hybrid DFT (HSE06) predicts that NaAgGa2S4 (I-42m, #121) has a ρ_calc of 3.721 g cm⁻³, a mean distance to the closest neighbouring atom of 2.380 Å, a cell length a of 5.280 Å, a cell length c of 12.76 Å and an average S-site bond length (4 nearest neighbors) of 2.463 Å.

DFT (r2SCAN) predicts that TiTaO4 (P21212, #18) has a ρ_calc of 7.228 g cm⁻³ and a mean distance to the closest neighbouring atom of 1.975 Å.

DFT (r2SCAN) gives In3Al2Sb3As2 (Cm) a ρ_calc of 5.085 g cm⁻³, a mean distance to the closest neighbouring atom of 2.589 Å, a cell length a of 14.57 Å, a b of 4.391 Å, a cell length c of 10.70 Å and a lattice parameter β (conventional cell) of 119.4 °.

r2SCAN+rVV10 gives Sn4ZrSTe9 (Cm, #8) a ρ_calc of 6.198 g cm⁻³, a mean distance to the closest neighbouring atom of 2.863 Å, a cell length a of 26.02 Å, a b of 4.072 Å, a cell length c of 9.252 Å and a lattice parameter β (conventional cell) of 107.3 °.

DFT (r2SCAN) gives Ta (Fm-3m) a ρ_calc of 16.08 g cm⁻³, a mean distance to the closest neighbouring atom of 2.978 Å, a cell length a of 4.212 Å and an average Ta-site bond length (12 nearest neighbors) of 2.978 Å. In experiments on Ta (Im-3m), the density is 16.4 g/cm³ (near STP).

hybrid DFT (HSE06) predicts that cadmium aluminate (P21/m, #11) has a ρ_calc of 5.353 g cm⁻³, a mean distance to the closest neighbouring atom of 1.941 Å, a cell length a of 5.558 Å, a b of 3.723 Å, a cell length c of 7.047 Å and a lattice parameter β (conventional cell) of 101.4 °.

hybrid DFT (HSE06) predicts that half-Heusler ZrPdPb has a ρ_calc of 10.18 g cm⁻³, a mean distance to the closest neighbouring atom of 2.778 Å, a cell length a of 6.416 Å and an average Zr-site bond length (4 nearest neighbors) of 2.778 Å.

hybrid DFT (HSE06) predicts that LiBa4Bi3O12 (Im-3m, #229) (remark: doubtful: two programs disagree under PBEsol) has a ρ_calc of 7.484 g cm⁻³.